At the HSE12s level, Li2MgGa (Fm-3m, #225) shows a bulk modulus B0 of 34 GPa.
At the PET-OMAD-S (machine-learned potential) level, Pb2SbBr (R-3m, #166) shows a bulk modulus B0 of 41 GPa.
At the HISS level, LaPtIn3 (I4mm, #107) shows a bulk modulus B0 of 80 GPa.
At the PET-OMat-S (machine-learned potential) level, Al3As2Sb (I-4m2) shows a bulk modulus B0 of 60 GPa.
According to PET-MAD-S 1.6 (machine-learned potential), Ga2Al2PSb3 (P3m1) has a bulk modulus B0 of 57 GPa.
According to HSE06, MgRh2NiC (P4/mmm) has a bulk modulus B0 of 216 GPa.
At the PET-MAD-S 1.6 (machine-learned potential) level, SrCa3Ag6Al2 (R3m) shows a bulk modulus B0 of 51 GPa.
At the MACE-MPA-0 (machine-learned potential) level, Ti3Ir2NiZn3 (P-62m) shows a bulk modulus B0 of 122 GPa.
According to PET-MAD-S 1.6 (machine-learned potential), ZrNbSi (Ima2, #46) has a bulk modulus B0 of 139 GPa.
At the rVV10 level, WTlOI2Br2 (C2/m, #12) shows a bulk modulus B0 of 32 GPa.
At the SevenNet-0 (machine-learned potential) level, MgSnPAs (Cc, #9) shows a bulk modulus B0 of 49 GPa.
At the PET-MAD-S 1.6 (machine-learned potential) level, CsKYInCl6 (R3, #146) shows a bulk modulus B0 of 16 GPa.